* ZrNiPtAl in F-43m: r2SCAN Al 3p electron count per atom (filled states) 2.5, occupied Al 3p band centre relative to EF -3.72 eV
* LaNi5As2 in Immm, #71: r2SCAN As 4s electron count per atom (filled states) 1.5, occupied As 4s band centre relative to EF -12.36 eV, As 4p electron count per atom (filled states) 3.8, occupied As 4p band centre relative to EF -4.78 eV
* FrReF6 in R-3m: r2SCAN Re 5d electron count per atom (filled states) 4.0, centroid of the occupied Re 5d PDOS (E_VBM = 0) -5.06 eV, F 2p electron count per atom (filled states) 5.5, centroid of the occupied F 2p PDOS (E_VBM = 0) -5.14 eV
* Sc3S2 in R-3c, #167: r2SCAN Sc 3d electron count per atom (filled states) 2.0, occupied Sc 3d band centre relative to EF -2.29 eV, S 3p electron count per atom (filled states) 4.7, occupied S 3p band centre relative to EF -5.39 eV
* KCr3S5 in C2/m: r2SCAN K 3p electron count per atom (filled states) 6.0, centroid of the occupied K 3p PDOS (E_VBM = 0) -13.82 eV, Cr 3d electron count per atom (filled states) 4.7, centroid of the occupied Cr 3d PDOS (E_VBM = 0) -2.14 eV, S 3p electron count per atom (filled states) 4.8, centroid of the occupied S 3p PDOS (E_VBM = 0) -2.86 eV
* CaEuTe2 in R-3m, #166: r²SCAN+rVV10 Eu 5d electron count per atom (filled states) 1.4, Eu 4f electron count per atom (filled states) 7.0, occupied Eu 4f band centre relative to EF -0.20 eV, Te 5s electron count per atom (filled states) 1.7, occupied Te 5s band centre relative to EF -11.62 eV, Te 5p electron count per atom (filled states) 5.0
* Rb2AuF6 in C2/m, #12: r2SCAN Rb 4p electron count per atom (filled states) 6.0, centroid of the occupied Rb 4p PDOS (E_VBM = 0) -8.31 eV, Au 5d electron count per atom (filled states) 8.3, centroid of the occupied Au 5d PDOS (E_VBM = 0) -4.85 eV, F 2p electron count per atom (filled states) 5.6, centroid of the occupied F 2p PDOS (E_VBM = 0) -3.17 eV
* Mn(BH4)2 (manganese borohydride) in I41/acd, #142: r2SCAN Mn 3d electron count per atom (filled states) 5.3, centroid of the occupied Mn 3d PDOS (E_VBM = 0) -1.82 eV, B 2p electron count per atom (filled states) 2.8, centroid of the occupied B 2p PDOS (E_VBM = 0) -2.77 eV, H 1s electron count per atom (filled states) 1.0, centroid of the occupied H 1s PDOS (E_VBM = 0) -4.01 eV
* Ca2MgSbN in P4/mmm: r2SCAN Sb 5s electron count per atom (filled states) 1.8, occupied Sb 5s band centre relative to EF -9.15 eV, Sb 5p electron count per atom (filled states) 4.9, occupied Sb 5p band centre relative to EF -2.22 eV, N 2p electron count per atom (filled states) 4.9, occupied N 2p band centre relative to EF -2.39 eV
* K3IBr2 in P-3m1, #164: r²SCAN+rVV10 K 3p electron count per atom (filled states) 6.0, centroid of the occupied K 3p PDOS (E_VBM = 0) -12.24 eV, I 5p electron count per atom (filled states) 5.7, centroid of the occupied I 5p PDOS (E_VBM = 0) -0.58 eV, Br 4p electron count per atom (filled states) 5.8, centroid of the occupied Br 4p PDOS (E_VBM = 0) -1.28 eV
* RbMg2TlBi2 in P4mm, #99: r²SCAN+rVV10 Rb 4p electron count per atom (filled states) 6.0, centroid of the occupied Rb 4p PDOS (E_VBM = 0) -11.99 eV, Tl 6s electron count per atom (filled states) 1.9, centroid of the occupied Tl 6s PDOS (E_VBM = 0) -5.82 eV, Tl 6p electron count per atom (filled states) 1.3, Bi 6s electron count per atom (filled states) 1.8
* C5H8NO3PS in P21/c, #14: r²SCAN+rVV10 O 2p electron count per atom (filled states) 5.0, centroid of the occupied O 2p PDOS (E_VBM = 0) -4.04 eV, N 2p electron count per atom (filled states) 3.5, centroid of the occupied N 2p PDOS (E_VBM = 0) -7.17 eV, S 3p electron count per atom (filled states) 4.7, centroid of the occupied S 3p PDOS (E_VBM = 0) -0.87 eV
* KLiCeI5 in C2/c: r²SCAN+U K 3p electron count per atom (filled states) 6.0, centroid of the occupied K 3p PDOS (E_VBM = 0) -13.25 eV, Ce 5d electron count per atom (filled states) 1.7, Ce 4f electron count per atom (filled states) 1.2, centroid of the occupied Ce 4f PDOS (E_VBM = 0) -0.07 eV, I 5p electron count per atom (filled states) 5.5
* Rb2KEuF6 in P21/c: r2SCAN Rb 4p electron count per atom (filled states) 6.0, centroid of the occupied Rb 4p PDOS (E_VBM = 0) -8.72 eV, K 3p electron count per atom (filled states) 6.0, centroid of the occupied K 3p PDOS (E_VBM = 0) -10.91 eV, Eu 5d electron count per atom (filled states) 1.0, centroid of the occupied Eu 5d PDOS (E_VBM = 0) -3.05 eV
* CsTc(O2)2NCl in P212121, #19: r2SCAN Cs 5p electron count per atom (filled states) 6.0, centroid of the occupied Cs 5p PDOS (E_VBM = 0) -6.62 eV, Tc 4d electron count per atom (filled states) 4.5, centroid of the occupied Tc 4d PDOS (E_VBM = 0) -4.43 eV, O 2p electron count per atom (filled states) 4.3, centroid of the occupied O 2p PDOS (E_VBM = 0) -3.89 eV
* Ba6Zn2P in P21/c, #14: r2SCAN Ba 5p electron count per atom (filled states) 6.0, occupied Ba 5p band centre relative to EF -14.48 eV, Zn 3d electron count per atom (filled states) 10, occupied Zn 3d band centre relative to EF -7.26 eV, P 3p electron count per atom (filled states) 5.0, occupied P 3p band centre relative to EF -2.09 eV